According to rev-vdW-DF2, Al(CH₃CH(CH₂)CH₃)2Br on Al/Sc-terminated Al₃Sc(111) has a ΔZPE of adsorption of -0.03 eV, a net charge of the adsorbed species by Bader analysis of -0.52 e, a ΔΦ_ads at an area of 2.03 nm² per adsorbate of -0.11 eV and a wavenumber of the stiffest harmonic adsorbate mode of 3005 cm-1.
At the PBE0-D3(BJ) level, gaseous [B(iPr)3]2 shows a total dipole moment of 0.00 D, a HOMO level of -7.46 eV, a theoretical E_LUMO − E_HOMO of 6.92 eV, a ZPVE of 1500.4 kJ mol⁻¹, a standard molar entropy at 298 K of 798 J/(mol K) and a harmonic wavenumber of the most intense infrared absorption of 3030 cm-1.